First-principles data

1. InCu3Ga4O8 (Pmm2), Zn substituting for Ga (site 1 of 2), 1 in 8: HSE06 hybrid DFT ΔE_sub 1.60 eV
2. BaAu3Ga2 (P6/mmm), In substituting for Au, 1 in 18: r2SCAN meta-GGA ΔE_sub 0.35 eV
3. Mg2MoPd9 (P4/mmm), In substituting for Mg, 1 in 8: optPBE-vdW (remark: doubtful: it includes the strain energy of another functional's geometry) ΔE_sub 0.30 eV
4. ordered WS₁.₅Te₀.₅, vanadium replacing tungsten (next to 5 S and 1 Te) in a sheet, 1 in 12: DFT (PBEsol) ΔE_sub -0.03 eV
5. cubic Ge2 In2 O7 (Fd3̄m), rhodium replacing indium (RhIn), 1 in 8: PET-OMat-S+D3(BJ) (machine-learned potential) ΔE_sub 4.09 eV
6. monoclinic Li1 P1 (P2₁/c), magnesium replacing lithium (MgLi) (9-fold site), 1 in 32: PET-OMat-S+D3(BJ) (machine-learned potential) ΔE_sub 0.62 eV
7. Pd4Cu (I4/mmm), Ni substituting for Cu, 1 in 5: HSE06 hybrid DFT (remark: doubtful: the cells may be in different spin or electronic states, so their differences needn't come from the stated change) ΔE_sub -0.81 eV
8. orthorhombic Ge3 In1 Ir4 Sr2 (C222), arsenic replacing germanium (AsGe) (4-fold site), 1 in 9: HSE06 hybrid DFT (remark: doubtful: it includes the strain energy of another functional's geometry) ΔE_sub 0.08 eV
9. inverse Heusler Mn2CoGe (F-43m), Zn substituting for Ge, 1 in 8: PET-OMat-S (machine-learned potential) ΔE_sub 0.80 eV
10. monoclinic Cu2 Ge1 Hg1 S3 Se1 (Cm), arsenic replacing selenium (AsSe), 1 in 4: PET-OMat-S (machine-learned potential) ΔE_sub 0.76 eV
11. tetragonal Au1 Cu1 Ge2 Sr1 (I4̄m2), aluminum replacing germanium (AlGe), 1 in 10: r²SCAN+SOC (remark: doubtful: it includes the strain energy of another functional's geometry) ΔE_sub -0.05 eV
12. monoclinic Cd2 Hg1 Se2 Te1 (Cm), arsenic replacing selenium (AsSe) (site 3 of 4), 1 in 12: r2SCAN meta-GGA ΔE_sub 1.82 eV